SiO₂/4H-SiC(112̄0) stack, Si atom (bonded to 2 O at 1.64 to 1.77 Å and 2 C at 1.86 to 1.88 Å; 3.2 Å from the defect's centre; 0.7 Å into the 4H-SiC from the interface) at a Si vacancy (charge +2; 0.7 Å into the 4H-SiC from the interface) in a stack by HSE06 ΔSCF (remark: atoms' shifts narrowly missed their lab check; one small model of the interface; includes a wider rearrangement of the stack; atoms move off their sites; the frozen core made Si's shifts 12% too large in test molecules) => Si 2p binding energy shift with respect to the average in the interior of defect-free 4H-SiC 2.70 eV